[HISS] monoclinic HfO₂, Ag_Hf, N↑ − N↓ equivalent to 1 μB at q = -2 and 0 μB at q = -3 (remark: the host also self-traps holes; such values missed their lab check): E_em^vert (h⁺ capture, initial q = -3) = 2.32 eV, E_abs for hole photoemission to the valence band from q = -2 (vertical) = 4.93 eV